| compound | space group | case | method | remark | result |
|---|---|---|---|---|---|
| HfWN<sub>2</sub> | P3, No. 143 | neutral missing W atom (6-fold site), 36-atom supercell, referenced to the pure elements | r²SCAN+rVV10 | doubtful: it includes the strain energy of another functional's geometry | E<sub>form</sub> 3.14 eV |
| Rb<sub>2</sub>CdCl<sub>4</sub> | I4/mmm, No. 139 | (100)-oriented surface, film 5.2 angstroms in thickness | PBEsol | - | theoretical VBM–CBM gap 3.55 eV |
| TaSiC<sub>2</sub> | P3m1, No. 156 | (11-20)-oriented surface, film 4.8 angstroms in thickness | PBE | - | ⟨d<sub>NN</sub>⟩ 1.898 Å; vertical distance between the film's topmost and bottommost nuclei 3.367 Å; minimum nearest-neighbour distance 1.817 Å |
| Ga2PAs | Pm | neutral Cu interstitial, 24-atom cell | r2SCAN | - | displacement d<sub>max</sub> of the most displaced host atom 0.054 Å |